Simulation summary

DFT (r2SCAN) run on Ir7Ti9N2 (Pm-3m) finished: calculated density = 11.97 g/cm3, atomization energy per atom = 6.61 eV per atom, density of states at the Fermi level = 0.706 per eV per atom
r2SCAN+D4 run on Hf2GeTe2 (Pnma) finished: calculated density = 9.58 g/cm3, energy above the convex hull of competing phases = 276 meV atom⁻¹, density of states at the Fermi level = 0.16 per eV per atom